Computed values

Crystal & Case & Method & Result \\
\hline
neutral La atom interacting with a neutral Au atom in vacuum & most stable electronic state found, plus sign indicates excess positive charge on the Au side & scalar-relativistic r²SCAN & electric dipole moment μ(r = 1.5 Å) -7.46 D; electric dipole moment μ(r = 1.6 Å) -7.68 D; electric dipole moment μ(r = 1.8 Å) -7.70 D; electric dipole moment μ(r = 2 Å) -3.06 D; electric dipole moment μ(r = 2.2 Å) -0.80 D; electric dipole moment μ(r = 2.4 Å) -1.59 D \\
gaseous SnEt2Cl & name: chlorodiethyltin & ωB97M-V without VV10//ωB97X-D3(BJ) & dipole moment μ 3.21 D \\
gaseous SiMe3(SH) & name: trimethyl(sulfanyl)silane & ωB97M-V without VV10//ωB97X-D3(BJ) & dipole moment μ 1.77 D \\
gaseous Zr(OMe)4(NHMe2) & - & PBE0-D3(BJ) & molecular dipole moment 1.50 D; HOMO level -7.11 eV; calculated HOMO-LUMO energy gap 6.83 eV; ZPE 682.7 kJ mol⁻¹; standard molar entropy at 298 K 650 J/(mol K); calculated harmonic wavenumber of the strongest IR absorption band 1192 cm^-1 \\
gaseous ZrF4(OH2) & name: aquatetrafluorozirconium & ωB97M-V without VV10//ωB97X-D3(BJ) & dipole moment μ 4.72 D \\
gaseous Sn(NH2)2 & - & PBE0-D3(BJ) & molecular dipole moment 0.47 D; HOMO level -6.72 eV; calculated HOMO-LUMO energy gap 5.46 eV; ZPE 128.7 kJ mol⁻¹; standard molar entropy at 298 K 312 J/(mol K); calculated harmonic wavenumber of the strongest IR absorption band 247 cm^-1 \\
neutral Mo atom interacting with a neutral Ru atom in vacuum & most stable electronic state found, plus sign indicates excess positive charge on the Ru side & scalar-relativistic r²SCAN & electric dipole moment μ(r = 0.3 Å) 0.76 D; electric dipole moment μ(r = 0.35 Å) 0.51 D; electric dipole moment μ(r = 0.4 Å) 0.18 D; electric dipole moment μ(r = 0.45 Å) -0.92 D; electric dipole moment μ(r = 0.5 Å) -1.17 D; electric dipole moment μ(r = 0.6 Å) 0.04 D \\
gaseous SnCl4(OMe2) & - & PBE0-D3(BJ) & molecular dipole moment 5.02 D; HOMO level -8.88 eV; calculated HOMO-LUMO energy gap 6.03 eV; ZPE 228.9 kJ mol⁻¹; standard molar entropy at 298 K 483 J/(mol K); calculated harmonic wavenumber of the strongest IR absorption band 390 cm^-1 \\
gaseous RhCp(py) & name: (cyclopentadienyl)(pyridine)rhodium & ωB97M-V without VV10//ωB97X-D3(BJ) & dipole moment μ 2.80 D \\
neutral Tc atom interacting with a neutral Hg atom in vacuum & most stable electronic state found, plus sign indicates excess positive charge on the Hg side & scalar-relativistic r²SCAN & electric dipole moment μ(r = 0.9 Å) -0.19 D; electric dipole moment μ(r = 1 Å) -0.12 D; electric dipole moment μ(r = 1.1 Å) -0.34 D; electric dipole moment μ(r = 1.2 Å) -0.77 D; electric dipole moment μ(r = 1.3 Å) -0.87 D; electric dipole moment μ(r = 1.4 Å) -0.35 D \\
gaseous AlCl(NH2)2 & name: diamidochloroaluminium & ωB97M-V without VV10//ωB97X-D3(BJ) & dipole moment μ 2.41 D \\
gaseous SnHBr3 & name: tribromohydridotin & ωB97M-V without VV10//ωB97X-D3(BJ) & dipole moment μ 1.56 D \\
an isolated pair of neutral Zn and Mo atoms & lowest electronic state found, positive if the Mo end is positive & scalar-relativistic r²SCAN & electric dipole moment μ(r = 2.2 Å) 0.51 D; electric dipole moment μ(r = 2.4 Å) 0.47 D; electric dipole moment μ(r = 2.6 Å) 0.40 D \\
gaseous MoO2(HCOO)F & - & ωB97X-D3(BJ) & μ 3.59 D \\
gaseous TaCpCl4 & - & PBE0-D3(BJ) & molecular dipole moment 5.74 D; HOMO level -7.91 eV; calculated HOMO-LUMO energy gap 4.54 eV; ZPE 238.8 kJ mol⁻¹; standard molar entropy at 298 K 435 J/(mol K); calculated harmonic wavenumber of the strongest IR absorption band 346 cm^-1 \\
gaseous SiEt3 & - & PBE0-D3(BJ) & molecular dipole moment 0.77 D; HOMO level -5.15 eV; calculated HOMO-LUMO energy gap 3.63 eV; ZPE 515.9 kJ mol⁻¹; standard molar entropy at 298 K 429 J/(mol K); calculated harmonic wavenumber of the strongest IR absorption band 3039 cm^-1 \\
neutral N atom interacting with a neutral Ar atom in vacuum & most stable electronic state found, plus sign indicates excess positive charge on the Ar side & scalar-relativistic r²SCAN & electric dipole moment μ(r = 0.35 Å) 0.85 D; electric dipole moment μ(r = 0.4 Å) 0.34 D; electric dipole moment μ(r = 0.45 Å) -0.67 D; electric dipole moment μ(r = 0.5 Å) -2.09 D; electric dipole moment μ(r = 0.6 Å) -1.11 D; electric dipole moment μ(r = 0.7 Å) -1.01 D \\
gaseous CH2ClI & name: chloroiodomethane & ωB97M-V without VV10//ωB97X-D3(BJ) & dipole moment μ 1.39 D \\
gaseous SrCp2 & name: bis(cyclopentadienyl)strontium & ωB97M-V without VV10//ωB97X-D3(BJ) & dipole moment μ 0.19 D \\
an isolated pair of neutral Ca and V atoms & lowest electronic state found, positive if the V end is positive & scalar-relativistic r²SCAN & electric dipole moment μ(r = 1.8 Å) -3.01 D; electric dipole moment μ(r = 2 Å) -1.50 D; electric dipole moment μ(r = 2.2 Å) -0.28 D; electric dipole moment μ(r = 2.4 Å) 0.30 D \\
gaseous ScH(vinyl)2 & name: hydridodivinylscandium & ωB97M-V without VV10//ωB97X-D3(BJ) & dipole moment μ 1.65 D \\
gaseous CoF2(OH) & name: difluoro(hydroxo)cobalt & ωB97M-V without VV10//ωB97X-D3(BJ) & dipole moment μ 2.31 D \\
gaseous H3PO3 & name: phosphonic acid & ωB97M-V without VV10//ωB97X-D3(BJ) & dipole moment μ 1.61 D; average static electronic dipole polarizability 5.21 Å^3 \\
neutral Be atom interacting with a neutral O atom in vacuum & most stable electronic state found, plus sign indicates excess positive charge on the O side & scalar-relativistic r²SCAN & electric dipole moment μ(r = 0.6 Å) 2.14 D; electric dipole moment μ(r = 0.7 Å) -0.08 D; electric dipole moment μ(r = 0.8 Å) -3.30 D; electric dipole moment μ(r = 0.9 Å) -5.16 D; electric dipole moment μ(r = 1 Å) -5.69 D; electric dipole moment μ(r = 1.1 Å) -5.96 D \\
gaseous Cu(N(CH3)2) & - & ωB97X-D3(BJ) & μ 3.36 D \\
gaseous MoCl3I & name: trichloroiodomolybdenum & ωB97M-V without VV10//ωB97X-D3(BJ) & dipole moment μ 0.23 D \\
neutral Y atom interacting with a neutral Ag atom in vacuum & most stable electronic state found, plus sign indicates excess positive charge on the Ag side & scalar-relativistic r²SCAN & electric dipole moment μ(r = 0.7 Å) -5.15 D; electric dipole moment μ(r = 0.8 Å) -5.14 D; electric dipole moment μ(r = 0.9 Å) -5.47 D; electric dipole moment μ(r = 1 Å) -5.93 D; electric dipole moment μ(r = 1.1 Å) -6.28 D; electric dipole moment μ(r = 1.2 Å) -6.42 D \\
gaseous AlCl3(NH3) & name: amminetrichloroaluminium & ωB97M-V without VV10//ωB97X-D3(BJ) & dipole moment μ 6.11 D \\
gaseous SiF2I & name: difluoroiodosilyl radical & ωB97M-V without VV10//ωB97X-D3(BJ) & dipole moment μ 1.10 D \\
gaseous Ru(Si(OH)3)2(tmm)(CO)2 & tmm: trimethylenemethane & ωB97X-D3(BJ) & μ 2.01 D \\
gaseous GeH3I & - & ωB97X-D3(BJ) & μ 1.60 D \\
gaseous Co(CO)3 & - & ωB97X-D3(BJ) & μ 0.00 D \\